When interstitial oxygen near the interface between amorphous Al$_{2}$O$_{3}$ and the underlying amorphous InGa$_{3}$Zn$_{2}$O$_{8}$ (0.9 Å into the amorphous InGa3Zn2O8 from interface 2, bonded to 1 Al + 1 In + 1 O at charge +2, bonded to 1 Ga + 1 In + 1 Zn at charge -2) is calculated with TASK (remark: one site in one model; one charge is only metastable; the glass itself may hold the carrier; not converged with the cell's size; the same calculation in HSE06 missed its lab check), the (+2/+1) charge transition level above the VBM of amorphous InGa$_{3}$Zn$_{2}$O$_{8}$ is -0.29 eV and the (+2/0) charge transition level above the VBM of amorphous InGa$_{3}$Zn$_{2}$O$_{8}$ is -0.27 eV.
We ran HISS on a Ga vacancy with added 3 H near the interface of amorphous HfO2 on amorphous InGa3Zn2O8 (3.0 Å into the amorphous InGa3Zn2O8 from interface 1) (remark: one site in one model; a metastable level in HSE06; includes a wider rearrangement of the stack; an unsure charge correction; the same calculation in HSE06 missed its lab check) and found that its (+3/+2) charge transition level above the VBM of amorphous InGa$_{3}$Zn$_{2}$O$_{8}$ is 2.49 eV and its (+2/0) charge transition level above the VBM of amorphous InGa$_{3}$Zn$_{2}$O$_{8}$ is 1.92 eV.